Ti6CrFe14AlSi6 (space group R-3) | r2SCAN meta-GGA | formation energy from the elements: -0.4 eV atom⁻¹